Calculated properties

| crystal | symmetry | theory | result | lab value |
|---|---|---|---|---|
| ordered Sn0.5Ge0.5S | Pmn21, orthorhombic | r²SCAN+rVV10, averaged at 300 K | mean hole mass 0.46 mₑ | - |
| ZnTiN2 | I-42d | r²SCAN, averaged at 300 K | mean hole mass 1.10 mₑ | - |
| BaSrSnO4 | I4mm, tetragonal | a calculation of effective masses (r²SCAN on HSE06's structure, without spin-orbit coupling) | mean hole mass 2.11 mₑ; density-of-states mass of the electrons 0.38 mₑ; electron mass in the lightest direction 0.38 mₑ; electron mass in the heaviest direction 0.42 mₑ; electrons' distance to the next band at their edge 1.65 eV; density-of-states mass of the holes 3.95 mₑ | - |
| BeCN2 | Pc, monoclinic | r²SCAN, averaged at 300 K | mean hole mass 0.90 mₑ | - |
| BaLa2MgO5 | Immm, orthorhombic | a calculation of effective masses (r²SCAN on HSE06's structure, without spin-orbit coupling) | mean hole mass 3.26 mₑ; density-of-states mass of the electrons 0.96 mₑ; electron mass in the lightest direction 0.58 mₑ; electron mass in the heaviest direction 1.86 mₑ; electrons' distance to the next band at their edge 2.05 eV; density-of-states mass of the holes 5.54 mₑ | - |
| ordered Na0.5Li0.5BaBi | P-6m2, hexagonal | r²SCAN+rVV10, averaged at 300 K | mean hole mass 0.20 mₑ | - |
| ZnAlSbSe | Pmm2, orthorhombic | r²SCAN+rVV10, averaged at 300 K | mean hole mass 0.32 mₑ | - |
| KScO2 | R-3m | a calculation of effective masses (r²SCAN on HSE06's structure, without spin-orbit coupling) | mean hole mass 1.65 mₑ; density-of-states mass of the electrons 1.86 mₑ; electron mass in the lightest direction 0.81 mₑ; electron mass in the heaviest direction 0.88 mₑ; electrons' distance to the next band at their edge 2.17 eV; density-of-states mass of the holes 3.54 mₑ | - |
| rock-salt AgBr | Fm-3m | r²SCAN, averaged at 300 K | mean hole mass 0.65 mₑ | hole mass 1.1 m_e (polaron mass, cyclotron resonance) |
| CuAlAsI | Pmm2, orthorhombic | a calculation of effective masses (r²SCAN on HSE06's structure, without spin-orbit coupling) | mean hole mass 0.59 mₑ; density-of-states mass of the electrons 0.25 mₑ; electron mass in the lightest direction 0.22 mₑ; electron mass in the heaviest direction 0.37 mₑ; electrons' distance to the next band at their edge 1.94 eV; density-of-states mass of the holes 1.52 mₑ | - |
| Cs3TlCl4 | Pm-3m, cubic | r²SCAN, averaged at 300 K | mean hole mass 0.808 mₑ | - |
| Cd2SBr2 | R-3m, rhombohedral | a calculation of effective masses (r²SCAN on HSE06+D3's structure, without spin-orbit coupling) | mean hole mass 1.58 mₑ; density-of-states mass of the electrons 0.92 mₑ; electron mass in the lightest direction 0.32 mₑ; electron mass in the heaviest direction 0.86 mₑ; electrons' distance to the next band at their edge 2.96 eV; density-of-states mass of the holes 4.71 mₑ | - |
| Sb2(AsO4)(PO4) | Pm, monoclinic | r²SCAN, averaged at 300 K | mean hole mass 0.95 mₑ | - |
| molybdomenite (lead selenite) | - | r²SCAN+rVV10, averaged at 300 K | mean hole mass 1.95 mₑ | - |
| PbFCl-type bismuth oxybromide | - | r²SCAN+rVV10, averaged at 300 K | mean hole mass 1.18 mₑ | - |
| CsHg2I5 | I4/mcm, tetragonal | r²SCAN+rVV10, averaged at 300 K | mean hole mass 2.24 mₑ | - |
| Tl3OBr | P63/mmc, hexagonal | r²SCAN+rVV10, averaged at 300 K | mean hole mass 0.43 mₑ | - |
| β-antimony tetroxide | C2/c, monoclinic | r²SCAN, averaged at 300 K | mean hole mass 1.87 mₑ | - |
| CaLu2Te2Br4 | C2/m, monoclinic | r²SCAN+rVV10, averaged at 300 K | mean hole mass 0.64 mₑ | - |
| Zn2SeBr2 | I-4m2, tetragonal | a calculation of effective masses (r²SCAN on HSE06+D3's structure, without spin-orbit coupling) | mean hole mass 1.01 mₑ; density-of-states mass of the electrons 0.24 mₑ; electron mass in the lightest direction 0.24 mₑ; electron mass in the heaviest direction 0.27 mₑ; electrons' distance to the next band at their edge 1.75 eV; density-of-states mass of the holes 2.72 mₑ | - |
| Ca3H4Br2 | I4/mmm | r²SCAN+rVV10, averaged at 300 K | mean hole mass 1.90 mₑ | - |
| CoSCl | Pmmn, orthorhombic | r²SCAN+rVV10, averaged at 300 K | mean hole mass 0.28 mₑ | - |
| LaAgO2 | I41/amd | r²SCAN, averaged at 300 K | mean hole mass 2.36 mₑ | - |
| I-copper tungsten sulfide | - | a calculation of effective masses (r²SCAN on HSE06+D3's structure, without spin-orbit coupling) | mean hole mass 1.22 mₑ; density-of-states mass of the electrons 1.89 mₑ; electron mass in the lightest direction 0.84 mₑ; electron mass in the heaviest direction 8.50 mₑ; electrons' distance to the next band at their edge 0.14 eV; density-of-states mass of the holes 1.89 mₑ | - |